Task: estimate the r2SCAN ΔSCF on r2SCAN+rVV10 geometries result for a surface O atom (bonded to H and 2 Zn; accepting an H bond from O; 0.2 Å above the adsorbate-free surface's top heavy atom) beside the adsorbed product of the step O-H* + SnMe(NMe2)3 → O-SnMe(NMe2)2* + HNMe2 on hydroxyl-covered wurtzite-type ZnO(0001) bearing 5.6 bridge-bonded OH groups per square nanometer (at a coverage of 0.92/nm²) (remark: its lab check passed, but had no case like this; the slab has an unscreened polarization field; the product may have lower forms).
Answer: final-state component of the O 1s CLS (referenced to the substrate line) 0.99 eV

Task: estimate the PBEsol ΔSCF on HSE06 geometries result for an O atom (bonded to 1 Al at 1.81 Å, 1 Ga at 1.97 Å and 1 In at 2.15 Å; 5.0 Å from the defect's centre; 0.2 Å into the amorphous Al2O3 from the interface) at an O vacancy (charge +2; at the interface) in a stack of Al2O3/cation-terminated In0.5Ga0.5As(001) (remark: atoms' shifts narrowly missed their lab check; one small model of the interface; the alloy is an ordered stand-in).
Answer: screening contribution to the O 1s binding-energy shift with respect to the average inside the a-Al2O3 without the defect -1.46 eV

Q: What does PBEsol ΔSCF on HSE06 geometries give for an O atom (bonded to 2 Ga at 1.89 Å and 1 In at 2.15 Å; 4.5 Å from the defect's centre; 1.1 Å into the amorphous In3GaZn2O8 from the interface) at an O vacancy (charge +2; 1.1 Å into the amorphous In3GaZn2O8 from the interface) in a stack of a-Al2O3/a-In3GaZn2O8 stack (remark: atoms' shifts narrowly missed their lab check; one small model of the interface; includes a wider rearrangement of the stack)?
A: The screening contribution to the O 1s binding-energy shift with respect to the average inside the a-In3GaZn2O8 without the defect is 0.28 eV.

Task: estimate the PBEsol ΔSCF on HSE06 geometries result for an O atom (bonded to 2 Si at 1.61 to 1.62 Å with an angle of 122°; 3.4 Å from the defect's centre; 1.7 Å into the amorphous SiO2 from the interface) at interstitial H (charge -1; 3.8 Å into the amorphous SiO2 from the interface) in a stack of a-Al2O3/a-SiO2 stack (remark: atoms' shifts narrowly missed their lab check; one small model of the interface; atoms move off their sites; includes this model's interface dipole).
Answer: screening contribution to the O 1s binding-energy shift with respect to the average inside the a-Al2O3 without the defect 0.52 eV